Relaxed structures from a DFT study of these cases:
- the etch step (*Si)GeF3 + F(g) → *Si• + GeF4(g) (F• breaking the last Ge-Si back bond, from the Ge side; once the site has reacted with 2 F2) on Si0.5Ge0.5(100)-(2×1), with one F on each dimer atom
- the etch step F(g) → F (on the site's own Ge), with the surface's Ge-Si and Ge-F parted, and Si-F formed (the first reaction of F• near the Ge-Si back bond of (*Si)GeF3; once the site has reacted with 2 F2) on Si0.5Ge0.5(100)-(2×1), with one F on each dimer atom

They can include metastable forms and reference structures, such as a clean host or a free molecule. Learned potentials proposed many of the starting structures, and made any amorphous part.

A slab (F12Ge28H16Si28), relaxed in r2SCAN+rVV10 with the first 32 atoms held:
84
Lattice="11.0667 0 0 0 11.0667 0 0 0 25" pbc="T T F"
H 3.598 0.842 6.015
H 9.121 0.841 6.005
H 4.704 1.916 6.021
H 10.257 1.954 6.036
H 0.807 3.582 6.037
H 6.372 3.599 6.016
H 1.93 4.685 6.029
H 7.483 4.721 6.046
H 9.133 6.326 6.044
H 3.584 6.371 6
H 4.724 7.489 6.036
H 10.237 7.505 6.044
H 0.831 9.102 6.049
H 6.342 9.119 6.042
H 1.928 10.234 6.016
H 7.467 10.225 6.018
Ge 2.767 0 6.959
Ge 8.3 0 6.959
Si 0 2.767 6.959
Ge 5.533 2.767 6.959
Ge 2.767 5.533 6.959
Si 8.3 5.533 6.959
Si 0 8.3 6.959
Si 5.533 8.3 6.959
Si 1.383 1.383 8.343
Ge 6.917 1.383 8.343
Si 4.15 4.15 8.343
Ge 9.683 4.15 8.343
Si 1.383 6.917 8.343
Si 6.917 6.917 8.343
Ge 4.15 9.683 8.343
Ge 9.683 9.683 8.343
Si 2.739 2.767 9.654
Si 0.037 5.53 9.7
Ge 5.539 5.536 9.719
Ge 2.749 8.286 9.743
Si 8.271 8.301 9.695
Si 5.525 11.059 9.72
Ge 0.003 0.046 9.769
Ge 8.335 2.742 9.79
Ge 4.098 1.372 11.048
Si 1.338 4.063 11.036
Ge 9.705 6.946 11.043
Si 6.946 4.177 11.064
Si 1.414 9.716 11.083
Ge 6.888 9.67 11.132
Si 9.715 1.392 11.229
Ge 4.149 6.916 11.204
Ge 5.547 2.793 12.383
Si 8.29 5.571 12.373
Ge 2.729 5.362 12.454
Ge 0.054 8.384 12.48
Si 2.723 11.053 12.469
Si 0.047 2.771 12.561
Si 5.541 8.307 12.611
Ge 8.322 11.038 12.591
Ge 9.659 4.252 13.844
Ge 1.265 6.709 13.811
Si 6.972 6.878 13.837
Si 4.225 9.849 13.844
Si 1.426 1.343 13.909
Ge 6.906 1.472 13.91
Ge 4.206 4.122 13.929
Si 9.743 9.667 13.959
F 2.764 7.221 14.769
Si 5.117 0.544 15.116
Ge 3.312 2.211 15.14
Ge 7.742 3.414 15.101
Si 6.005 5.155 15.092
Ge 8.805 7.787 15.111
Si 10.852 0.239 15.223
Si 10.52 6.016 15.196
F 9.749 1.408 15.318
F 1.178 8.966 15.498
Ge 2.921 9.161 15.715
F 2.771 10.754 16.46
F 5.557 0.041 16.561
F 5.631 5.587 16.576
F 2.851 2.686 16.744
F 10.902 5.595 16.677
F 8.285 8.197 16.72
F 0.077 10.99 16.734
F 8.119 3.113 16.771
F 3.402 8.244 17.064

A slab (F12Ge28H16Si28), relaxed in r2SCAN+rVV10 with the first 32 atoms held:
84
Lattice="11.0667 0 0 0 11.0667 0 0 0 25" pbc="T T F"
H 3.6 0.84 6.01
H 9.12 0.84 6.01
H 4.7 1.92 6.02
H 10.26 1.95 6.04
H 0.81 3.58 6.04
H 6.37 3.6 6.02
H 1.93 4.68 6.03
H 7.48 4.72 6.05
H 9.13 6.33 6.04
H 3.58 6.37 6
H 4.72 7.49 6.04
H 10.24 7.5 6.04
H 0.83 9.1 6.05
H 6.34 9.12 6.04
H 1.93 10.23 6.02
H 7.47 10.22 6.02
Ge 2.77 0 6.96
Ge 8.3 0 6.96
Si 0 2.77 6.96
Ge 5.53 2.77 6.96
Ge 2.77 5.53 6.96
Si 8.3 5.53 6.96
Si 0 8.3 6.96
Si 5.53 8.3 6.96
Si 1.38 1.38 8.34
Ge 6.92 1.38 8.34
Si 4.15 4.15 8.34
Ge 9.68 4.15 8.34
Si 1.38 6.92 8.34
Si 6.92 6.92 8.34
Ge 4.15 9.68 8.34
Ge 9.68 9.68 8.34
Si 2.736 2.784 9.687
Si 0.042 5.524 9.696
Ge 5.542 5.53 9.723
Ge 2.754 8.277 9.739
Si 8.261 8.302 9.662
Si 5.531 11.055 9.715
Ge 0.001 0.041 9.761
Ge 8.328 2.745 9.789
Ge 9.621 6.887 10.978
Ge 4.088 1.333 11.059
Si 1.389 4.156 11.102
Si 6.924 4.152 11.082
Si 1.378 9.672 11.064
Ge 6.935 9.686 11.107
Si 9.727 1.41 11.216
Ge 4.189 6.946 11.209
Ge 5.526 2.761 12.405
Si 8.263 5.544 12.397
Ge 10.99 8.33 12.352
Si 0.065 2.797 12.529
Si 2.702 10.977 12.459
Ge 2.771 5.502 12.592
Si 5.619 8.33 12.58
Ge 8.341 11.059 12.596
Si 1.424 1.339 13.826
Ge 9.682 4.234 13.841
Ge 1.16 6.876 13.831
Si 4.263 9.818 13.818
Ge 6.91 1.451 13.942
Si 6.964 6.865 13.88
Si 9.74 9.627 13.912
Ge 4.232 4.121 13.97
F 1.777 8.31 14.789
Si 5.09 0.523 15.114
Ge 3.281 2.194 15.102
Ge 7.794 3.377 15.113
Si 6.051 5.108 15.148
Ge 8.796 7.783 15.131
Si 11.039 0.065 15.162
Si 10.497 6.011 15.198
F 3.611 6.688 15.427
Ge 3.875 8.403 15.684
F 9.989 1.092 15.785
F 5.562 8.247 16.138
F 0.763 10.466 16.355
F 5.376 0.063 16.612
F 2.773 2.542 16.729
F 5.772 5.408 16.68
F 10.907 5.585 16.671
F 8.207 3.056 16.77
F 8.406 8.243 16.758
F 3.098 8.785 17.146

A slab (F13Ge28H16Si28, net moment 1 μB), relaxed in r2SCAN+rVV10 with the first 32 atoms held:
85
Lattice="11.0667 0 0 0 11.0667 0 0 0 25" pbc="T T F"
H 3.6 0.84 6.01
H 9.12 0.84 6.01
H 4.7 1.92 6.02
H 10.26 1.95 6.04
H 0.81 3.58 6.04
H 6.37 3.6 6.02
H 1.93 4.68 6.03
H 7.48 4.72 6.05
H 9.13 6.33 6.04
H 3.58 6.37 6
H 4.72 7.49 6.04
H 10.24 7.5 6.04
H 0.83 9.1 6.05
H 6.34 9.12 6.04
H 1.93 10.23 6.02
H 7.47 10.22 6.02
Ge 2.77 0 6.96
Ge 8.3 0 6.96
Si 0 2.77 6.96
Ge 5.53 2.77 6.96
Ge 2.77 5.53 6.96
Si 8.3 5.53 6.96
Si 0 8.3 6.96
Si 5.53 8.3 6.96
Si 1.38 1.38 8.34
Ge 6.92 1.38 8.34
Si 4.15 4.15 8.34
Ge 9.68 4.15 8.34
Si 1.38 6.92 8.34
Si 6.92 6.92 8.34
Ge 4.15 9.68 8.34
Ge 9.68 9.68 8.34
Si 2.731 2.78 9.677
Si 0.039 5.523 9.691
Ge 5.532 5.551 9.733
Ge 2.754 8.285 9.746
Si 8.256 8.297 9.659
Si 5.532 11.049 9.713
Ge 0.022 0.03 9.77
Ge 8.325 2.746 9.785
Ge 4.074 1.322 11.04
Ge 9.618 6.883 10.974
Si 1.382 4.148 11.086
Si 6.921 4.16 11.071
Si 1.409 9.68 11.106
Ge 6.931 9.675 11.109
Si 9.733 1.409 11.198
Ge 4.188 6.984 11.24
Ge 10.993 8.317 12.346
Ge 5.518 2.738 12.361
Si 8.257 5.54 12.397
Si 0.05 2.796 12.518
Si 2.748 10.993 12.517
Ge 2.77 5.487 12.561
Si 5.622 8.374 12.648
Ge 8.363 11.032 12.567
Si 1.415 1.364 13.829
Ge 9.64 4.195 13.842
Ge 1.134 6.815 13.797
Ge 6.874 1.398 13.852
Ge 4.251 4.113 13.911
Si 6.971 6.859 13.892
Si 9.75 9.613 13.91
Si 4.323 9.904 13.958
F 1.8 8.243 14.728
Ge 7.735 3.305 15.111
Si 6.041 5.088 15.133
Ge 8.807 7.77 15.139
Si 11.044 0.058 15.156
Ge 3.169 2.351 15.151
Si 10.48 5.971 15.202
F 3.793 6.676 15.162
Si 4.598 0.464 15.705
Ge 3.8 8.35 15.716
F 9.994 1.065 15.807
F 5.449 8.362 16.322
F 0.783 10.429 16.324
F 5.946 0.707 16.508
F 2.47 2.961 16.628
F 5.729 5.383 16.661
F 10.908 5.556 16.671
F 8.194 3.014 16.758
F 8.403 8.235 16.761
F 3.681 10.834 16.82
F 2.874 8.245 17.136

A slab (F9Ge27H16Si28, net moment 1 μB), relaxed in r2SCAN+rVV10 with the first 32 atoms held:
80
Lattice="11.0667 0 0 0 11.0667 0 0 0 25" pbc="T T F"
H 3.6 0.84 6.01
H 9.12 0.84 6.01
H 4.7 1.92 6.02
H 10.26 1.95 6.04
H 0.81 3.58 6.04
H 6.37 3.6 6.02
H 1.93 4.68 6.03
H 7.48 4.72 6.05
H 9.13 6.33 6.04
H 3.58 6.37 6
H 4.72 7.49 6.04
H 10.24 7.5 6.04
H 0.83 9.1 6.05
H 6.34 9.12 6.04
H 1.93 10.23 6.02
H 7.47 10.22 6.02
Ge 2.77 0 6.96
Ge 8.3 0 6.96
Si 0 2.77 6.96
Ge 5.53 2.77 6.96
Ge 2.77 5.53 6.96
Si 8.3 5.53 6.96
Si 0 8.3 6.96
Si 5.53 8.3 6.96
Si 1.38 1.38 8.34
Ge 6.92 1.38 8.34
Si 4.15 4.15 8.34
Ge 9.68 4.15 8.34
Si 1.38 6.92 8.34
Si 6.92 6.92 8.34
Ge 4.15 9.68 8.34
Ge 9.68 9.68 8.34
Si 2.732 2.791 9.664
Si 0.041 5.528 9.697
Ge 5.541 5.528 9.723
Ge 2.75 8.277 9.74
Si 8.269 8.298 9.684
Si 5.534 11.054 9.715
Ge 11.062 0.042 9.762
Ge 8.326 2.743 9.785
Ge 4.099 1.37 11.023
Ge 9.674 6.915 11.018
Si 1.366 4.123 11.08
Si 6.933 4.154 11.08
Si 1.4 9.702 11.062
Ge 6.901 9.665 11.129
Si 9.705 1.399 11.218
Ge 4.164 6.92 11.207
Ge 5.54 2.755 12.406
Si 8.284 5.544 12.382
Ge 0.01 8.354 12.416
Si 2.75 11.02 12.419
Si 0.04 2.788 12.529
Ge 2.744 5.442 12.555
Si 5.543 8.319 12.606
Ge 8.311 11.051 12.599
Si 1.423 1.334 13.797
Si 6.954 6.856 13.832
Si 4.152 9.777 13.815
Ge 9.667 4.229 13.856
Ge 1.267 6.857 13.873
Si 9.734 9.639 13.909
Ge 6.835 1.385 13.971
Ge 4.213 4.095 13.961
F 2.356 7.889 14.827
Ge 3.263 2.164 15.107
Ge 7.762 3.338 15.118
Si 6.04 5.107 15.109
Ge 8.788 7.774 15.091
Si 0.019 0.027 15.151
Si 4.993 0.413 15.151
Si 10.52 6.022 15.194
F 10.112 1.028 15.918
F 0.88 10.315 16.231
F 5.37 0.01 16.644
F 5.688 5.539 16.602
F 2.734 2.56 16.721
F 10.877 5.608 16.686
F 8.285 8.223 16.699
F 8.18 3.056 16.783

A slab (F13Ge28H16Si28, net moment 1 μB), relaxed in r2SCAN+rVV10 with the first 32 atoms held:
85
Lattice="11.0667 0 0 0 11.0667 0 0 0 25" pbc="T T F"
H 3.6 0.84 6.01
H 9.12 0.84 6.01
H 4.7 1.92 6.02
H 10.26 1.95 6.04
H 0.81 3.58 6.04
H 6.37 3.6 6.02
H 1.93 4.68 6.03
H 7.48 4.72 6.05
H 9.13 6.33 6.04
H 3.58 6.37 6
H 4.72 7.49 6.04
H 10.24 7.5 6.04
H 0.83 9.1 6.05
H 6.34 9.12 6.04
H 1.93 10.23 6.02
H 7.47 10.22 6.02
Ge 2.77 0 6.96
Ge 8.3 0 6.96
Si 0 2.77 6.96
Ge 5.53 2.77 6.96
Ge 2.77 5.53 6.96
Si 8.3 5.53 6.96
Si 0 8.3 6.96
Si 5.53 8.3 6.96
Si 1.38 1.38 8.34
Ge 6.92 1.38 8.34
Si 4.15 4.15 8.34
Ge 9.68 4.15 8.34
Si 1.38 6.92 8.34
Si 6.92 6.92 8.34
Ge 4.15 9.68 8.34
Ge 9.68 9.68 8.34
Si 2.731 2.779 9.677
Si 0.039 5.523 9.691
Ge 5.533 5.552 9.734
Ge 2.754 8.285 9.747
Si 8.255 8.297 9.66
Si 5.532 11.049 9.713
Ge 0.022 0.031 9.77
Ge 8.324 2.747 9.785
Ge 4.074 1.322 11.041
Ge 9.617 6.882 10.973
Si 1.382 4.148 11.085
Si 6.919 4.159 11.072
Si 1.409 9.68 11.106
Ge 6.931 9.675 11.11
Si 9.733 1.409 11.195
Ge 4.188 6.984 11.242
Ge 10.994 8.315 12.345
Ge 5.52 2.734 12.363
Si 8.255 5.54 12.398
Si 0.047 2.798 12.517
Si 2.747 10.994 12.518
Ge 2.771 5.485 12.562
Ge 8.365 11.033 12.565
Si 5.621 8.377 12.652
Si 1.41 1.364 13.825
Ge 9.64 4.196 13.843
Ge 1.135 6.812 13.796
Ge 6.874 1.392 13.855
Ge 4.25 4.107 13.912
Si 6.968 6.857 13.893
Si 9.749 9.611 13.907
Si 4.32 9.909 13.965
F 1.802 8.242 14.726
Ge 7.736 3.302 15.109
Si 6.04 5.084 15.134
Ge 8.805 7.768 15.138
Si 11.042 0.056 15.153
Ge 3.158 2.35 15.152
Si 10.481 5.971 15.202
F 3.795 6.674 15.158
Si 4.583 0.466 15.717
Ge 3.798 8.347 15.716
F 9.992 1.06 15.809
F 5.447 8.36 16.324
F 0.786 10.428 16.318
F 5.933 0.726 16.512
F 2.452 2.97 16.622
F 5.728 5.38 16.661
F 10.908 5.556 16.671
F 8.196 3.014 16.757
F 8.403 8.236 16.759
F 3.675 10.83 16.835
F 2.871 8.238 17.135

A slab (F12Ge28H16Si28), relaxed in r2SCAN+rVV10 with the first 32 atoms held:
84
Lattice="11.0667 0 0 0 11.0667 0 0 0 27.5" pbc="T T F"
H 3.6 0.84 6.01
H 9.12 0.84 6.01
H 4.7 1.92 6.02
H 10.26 1.95 6.04
H 0.81 3.58 6.04
H 6.37 3.6 6.02
H 1.93 4.68 6.03
H 7.48 4.72 6.05
H 9.13 6.33 6.04
H 3.58 6.37 6
H 4.72 7.49 6.04
H 10.24 7.5 6.04
H 0.83 9.1 6.05
H 6.34 9.12 6.04
H 1.93 10.23 6.02
H 7.47 10.22 6.02
Ge 2.77 0 6.96
Ge 8.3 0 6.96
Si 0 2.77 6.96
Ge 5.53 2.77 6.96
Ge 2.77 5.53 6.96
Si 8.3 5.53 6.96
Si 0 8.3 6.96
Si 5.53 8.3 6.96
Si 1.38 1.38 8.34
Ge 6.92 1.38 8.34
Si 4.15 4.15 8.34
Ge 9.68 4.15 8.34
Si 1.38 6.92 8.34
Si 6.92 6.92 8.34
Ge 4.15 9.68 8.34
Ge 9.68 9.68 8.34
Si 2.736 2.784 9.687
Si 0.042 5.524 9.696
Ge 5.542 5.53 9.723
Ge 2.754 8.277 9.739
Si 8.261 8.302 9.662
Si 5.531 11.055 9.715
Ge 0.001 0.041 9.761
Ge 8.328 2.745 9.789
Ge 9.621 6.887 10.978
Ge 4.088 1.333 11.059
Si 1.389 4.156 11.102
Si 6.924 4.152 11.082
Si 1.378 9.672 11.064
Ge 6.935 9.686 11.107
Si 9.727 1.41 11.216
Ge 4.189 6.946 11.209
Ge 5.526 2.761 12.405
Si 8.263 5.544 12.397
Ge 10.99 8.33 12.352
Si 0.065 2.797 12.529
Si 2.702 10.977 12.459
Ge 2.771 5.502 12.592
Si 5.619 8.33 12.58
Ge 8.341 11.059 12.596
Si 1.424 1.339 13.826
Ge 9.682 4.234 13.841
Ge 1.16 6.876 13.831
Si 4.263 9.818 13.818
Ge 6.91 1.451 13.942
Si 6.964 6.865 13.88
Si 9.74 9.627 13.912
Ge 4.232 4.121 13.97
F 1.777 8.31 14.789
Si 5.09 0.523 15.114
Ge 3.281 2.194 15.102
Ge 7.794 3.377 15.113
Si 6.051 5.108 15.148
Ge 8.796 7.783 15.131
Si 11.039 0.065 15.162
Si 10.497 6.011 15.198
F 3.611 6.688 15.427
Ge 3.875 8.403 15.684
F 9.989 1.092 15.785
F 5.562 8.247 16.138
F 0.764 10.465 16.355
F 5.376 0.063 16.612
F 2.773 2.542 16.729
F 5.772 5.408 16.68
F 10.907 5.585 16.671
F 8.207 3.056 16.77
F 8.406 8.243 16.758
F 3.098 8.785 17.146
